First-principles data

Compound  Space group  Functional  Mean atomic volume [Å³/atom]
Cd1 Cl1 F1  R3̄m  r2SCAN+D3(BJ)  19